- hexagonal KSnAs (space group P6_3mc), (10-10) in-plane biaxial strain of +2%: r2SCAN average electron effective mass 0.11 mₑ